{"compound": "low-density a-InGaZnO4 (ρ = 4.75 g/cm³)", "system": "Ga atom (bonded to 4 O; 2.47 Å from the defect) at interstitial H (charge -1; as a hydroxyl; nearest metals Ga at 2.5 Å, Zn at 2.5 Å, Ga at 2.9 Å, Zn at 2.9 Å and Zn at 3.2 Å)", "method": "r2SCAN", "remark": "not checked against measurements; a learned potential made the glass; metals trap two of the electrons, and in HSE06 such forms are almost never as stable as charge +1; includes a lasting rearrangement of the glass; without the cell's charged background, about 0.2 eV higher per unit of positive charge; with the core hole its sign may differ", "initial-state contribution to the Ga 1s binding energy shift from the average over Ga atoms in the defect-free film [eV]": 0.12, "defect-induced initial-state shift in the Ga 1s binding energy of the same atom [eV]": 0.06}